First-principles data

At the transition-state theory on rev-vdW-DF2 on r2SCAN+rVV10 geometries level, a single Ne atom on a pristine freestanding 1H-MoTe2 monolayer (remark: not checked against measurements; rough, by a factor of ten or more; no tunnelling) shows a log10 of the rate of crossing the barrier through the sheet in s⁻¹ (per opening, from the gas at 1 bar, 25 °C) of -86.0 and a log10 of the rate of crossing the barrier through the sheet in s⁻¹ (per opening, from the gas at 1 bar, 400 °C) of -34.7. At the transition-state theory on HSE06-D3(BJ) on r2SCAN+rVV10 geometries level, one Cl atom on a free-standing trigonal prismatic (1H) WSe2 monolayer with one top-plane Se atom removed (remark: not checked against measurements; bonds of the sheet break open; the atom probably desorbs more easily than it passes; rough, by a factor of ten or more; no tunnelling) shows a log10 of the rate of crossing the barrier through the sheet in s⁻¹ (from where it lands from above, 25 °C) of -110.0 and a log10 of the rate of crossing the barrier through the sheet in s⁻¹ (from where it lands from above, 400 °C) of -41.7.